DFT results

According to RPBE+U, TiSi2O6 (C222) ((100) in-plane biaxial strain of -2.25%) has a hole mass (harmonic mean over directions) of 2.181 m_e.
According to r²SCAN, LaGd3O6 (Pm) (remark: doubtful) has a hole mass (harmonic mean over directions) of 1.236 m_e.
At the r²SCAN level, NaLiAg2In4S8 (C2) (+4.5% biaxial strain in the (001) plane) shows a hole mass (harmonic mean over directions) of 0.591 m_e, an energy relative to the unstrained cell of 21.32 meV/atom and a mean in-plane stress, positive in tension of 3.079 GPa.
According to GGA-PBE, ordered Cd0.5Zn0.5GeO3 (R3) (remark: doubtful) has a hole mass (harmonic mean over directions) of 2.542 m_e.